DFT results

| compound | space group | case | method | remark | ΔE_sub [eV] |
|---|---|---|---|---|---|
| pyrite-type PdSe2 | - | niobium substitutional on palladium (Nb_Pd), 1 out of 8 | PET-OMat-S (machine-learned potential) | - | -0.5 |
| Nb2Tl5S4Cl9 | Immm | Pb substituting for Tl (6-fold site), 1 in 10 | MS0 | doubtful: it includes the strain energy of another functional's geometry | 1.4 |
| La6BiO12 | R-3, no. 148 | fluorine substitutional on oxygen (F_O) (next to 1 Bi), 1 out of 24 | SevenNet-l3i5 (machine-learned potential) | - | -2.8 |
| Zn8S4Se3Te | P3m1, no. 156 | phosphorus substitutional on sulfur (P_S) (site 3 of 4), 1 out of 12 | DFT-r2SCAN | - | 2.3 |
| Mo3Al8 | C2/m, no. 12 | tungsten substitutional on molybdenum (W_Mo) (11-fold site), 1 out of 9 | DFT-r2SCAN | - | 0.6 |
| KCuH2 | I-42d | Zn substituting for Cu, 1 in 8 | SevenNet-l3i5 (machine-learned potential) | - | 0.2 |
| Ag2HgSiSSe3 | Cm, no. 8 | bromine substitutional on sulfur (Br_S), 1 out of 4 | DFT-HSE06 | - | 0.7 |
| MgNiIn5 | P4/mmm | Ag substituting for Mg, 1 in 4 | PET-OMat-S (machine-learned potential) | - | 0.3 |
| Ni2Ge | P63/mmc | Fe substituting for Ni (11-fold site), 1 in 24 | DFT (LDA) | doubtful | 0.4 |
| Cd2OS | Pnma, no. 62 | mercury substitutional on cadmium (Hg_Cd) (4-fold site), 1 out of 16 | DFT-r2SCAN | - | 1.5 |
| Fe3CoSi4 | R3, no. 146 | gold substitutional on iron (Au_Fe), 1 out of 12 | DFT-r2SCAN | - | 1.9 |
| Bi2Al4O9 | Pbam | H substituting for O (site 3 of 4), 1 in 18 | MS0 | doubtful: it includes the strain energy of another functional's geometry | 5.8 |
| Sc5AlN6 | P-3m1 | Y substituting for Sc (site 3 of 3), 1 in 20 | r2SCAN+D3(BJ) | - | 1.3 |
| Au3Ag2Zn2 | C2/m, no. 12 | magnesium substitutional on zinc (Mg_Zn), 1 out of 8 | DFT-HSE06 | doubtful: it includes the strain energy of another functional's geometry | -0.7 |
| In5AlP3Sb3 | Cm, no. 8 | tin substitutional on antimony (Sn_Sb) (next to 4 In), 1 out of 9 | r2SCAN+D3(BJ) | doubtful | 0.9 |
| Sr2Pd3InGe4 | C222, no. 21 | aluminum substitutional on germanium (Al_Ge) (site 2 of 3), 1 out of 12 | DFT (LDA) | doubtful: it includes the strain energy of another functional's geometry | -0.3 |
| NaIBr2 | P63/mmc | Se substituting for Br, 1 in 16 | SevenNet-0 (machine-learned potential) | - | 0.8 |
| W4MoC5 | P-6m2, no. 187 | tantalum substitutional on tungsten (Ta_W) (site 1 of 2), 1 out of 16 | r2SCAN+SOC | doubtful: it includes the strain energy of another functional's geometry | -0.3 |
| TiCu2Al4 | R3m, no. 160 | zirconium substitutional on titanium (Zr_Ti), 1 out of 4 | DFT-r2SCAN | - | 0.4 |
| VSiC2 | P3m1 | P substituting for Si (site 2 of 3), 1 in 12 | DFT-PBEsol | - | 0.5 |
| cubic double perovskite Sr2AlNbO6 | - | rubidium substitutional on strontium (Rb_Sr), 1 out of 8 | rMS-RPBEl | doubtful: it includes the strain energy of another functional's geometry | 5.1 |
| rhombohedral perovskite LaCuO3 | - | manganese substitutional on copper (Mn_Cu), 1 out of 8 | DFT-HSE06 | doubtful: it includes the strain energy of another functional's geometry | -8.7 |
| ZnC2O4 | P21/c | Hg substituting for Zn, 1 in 6 | r2SCAN+D3(BJ)-ATM | - | 3.0 |
| chalcopyrite CuBS2 | - | palladium substitutional on copper (Pd_Cu), 1 out of 8 | DFT-r2SCAN | - | 1.1 |
| Cu2CdGeS3Te | Cm, no. 8 | lead substitutional on copper (Pb_Cu), 1 out of 8 | r2SCAN+rVV10 | doubtful: it includes the strain energy of another functional's geometry | 1.2 |
| MgZn5S3Te3 | P3m1, no. 156 | phosphorus substitutional on sulfur (P_S) (next to 4 Zn), 1 out of 9 | PET-OMAD-S+D3(BJ) (machine-learned potential) | - | 1.8 |
| YPdGe2 | C2/m | Ni substituting for Pd, 1 in 8 | r2SCAN+rVV10 | doubtful: it includes the strain energy of another functional's geometry | 0.2 |
| LaCo4Al | P-6m2, no. 187 | germanium substitutional on aluminum (Ge_Al), 1 out of 6 | r2SCAN+rVV10 | - | -0.3 |
| CdZn3Se4 | P-4m2, no. 115 | phosphorus substitutional on selenium (P_Se) (next to 4 Zn), 1 out of 16 | DFT-PBEsol | - | 1.8 |
| In2GaAlN4 | P-42m, no. 111 | tin substitutional on gallium (Sn_Ga), 1 out of 4 | r2SCAN+SOC | doubtful | 2.0 |
| Ta8Ge5 | R-3m, no. 166 | tin substitutional on germanium (Sn_Ge) (12-fold site), 1 out of 10 | DFT-r2SCAN | - | 1.3 |
| MgNi4Zn | F-43m, no. 216 | silver substitutional on zinc (Ag_Zn), 1 out of 4 | optB86b-vdW | doubtful: it includes the strain energy of another functional's geometry | 0.3 |